We ran rev-vdW-DF2 on adsorbed cyclo-C(CHCH)CHCHCHCH on the (110) surface of molybdenum and found that its shortest bond from adsorbate C to surface Mo is 2.21 Å and its longest C-C bond length within the adsorbate is 1.51 Å.